| formula | symmetry | case | functional | (+4/+2) defect level above the top of the valence band [eV] | (+4/+2) defect level below the bottom of the conduction band [eV] | (+2/+1) defect level above the top of the valence band [eV] | (+2/+1) defect level below the bottom of the conduction band [eV] | (+1/0) defect level above the top of the valence band [eV] | (+1/0) defect level below the bottom of the conduction band [eV] |
|---|---|---|---|---|---|---|---|---|---|
| LiMg2RuH7 | P63/mmc | interstitial Ru | DD-RSH-CAM | 2.64 | 3.41 | 3.58 | 2.47 | 4.26 | 1.79 |